Compound, Space group, Functional, Remark, Heat of formation [eV per atom]
In2SnGeTe4, P1, TM, doubtful: it includes the strain energy of another functional's geometry, -0.22
Mg2Sc2Pd3Pt9, Fmm2, HSE06, doubtful: it includes the strain energy of another functional's geometry, -0.91
KBiCl6, R-3m, PBEsol, -, -0.90
Ca2Ni4AgSb3, P-4m2, LDA, doubtful: it includes the strain energy of another functional's geometry, -0.49
Ti2PtAl3, Cmmm, BLYP, doubtful: it includes the strain energy of another functional's geometry, -0.66
sodium bismuth sulfide, R3m, PBEsol, -, -0.74
IrSn, P21/c, RPA@r2SCAN, doubtful: it includes the strain energy of another functional's geometry, -0.16
BaSrPb2Se4, P2/m, HSE06, doubtful: it includes the strain energy of another functional's geometry, -1.42
V4Ni3, P6/mmm, LDA, -, -0.20
VNi3Se4, P-42m, HSE06, -, -0.35
Mo3Al4, I4/mmm, PBEsol, -, -0.17
Co2Ga2Ge, P-3m1, AM05, doubtful: it includes the strain energy of another functional's geometry, -0.34
HfPd4Zn, F-43m, LDA, doubtful: it includes the strain energy of another functional's geometry, -0.38
Mo2WAl3O12, C2/m, r2SCAN, -, -2.68
Sn2Zn5Se2Te5, R3m, r2SCAN, -, -0.42
Fe2PtNiN, P4/mmm, rVV10, -, -0.12
ScPtPd2, P4/mmm, r2SCAN, -, -0.97
LaAu2ZnPb, P4/nmm, MACE-MPA-0 (machine-learned potential), -, -0.47
Pd3TiTeSe7, Cm, rev-vdW-DF2, -, -0.46
orthorhombic LuGaO3, -, SevenNet-l3i5 (machine-learned potential), -, -2.75
Mg4Ge3Se5Te2, R3m, PBEsol, -, -0.70
Hf2WS4Se2, Cm, rev-vdW-DF2, -, -1.19
Ti2NbAl, P4/mmm, r2SCAN+SOC, doubtful: it includes the strain energy of another functional's geometry, -0.25
Mo2SSeTe2, P3m1, rVV10, -, -0.44
LaCo2As2, I4/mmm, r2SCAN, -, -0.78
Ti4PdCu, I422, AM05, doubtful: it includes the strain energy of another functional's geometry, -0.16
InCu7O4, C2/m, vdW-DF-cx, doubtful: it includes the strain energy of another functional's geometry, -0.39
Ba4BiI5, Immm, TPSS, doubtful: it includes the strain energy of another functional's geometry, -1.76
Ti5V2, I4/mmm, PET-OMat-S (machine-learned potential), -, 0.06
YInS3, Cmc21, rev-vdW-DF2, -, -1.43
Hf2MoGe2, P4/mbm, LDA, -, -0.70
Nb3Ru4In, R-3m, r2SCAN+D3(BJ)-ATM, -, -0.30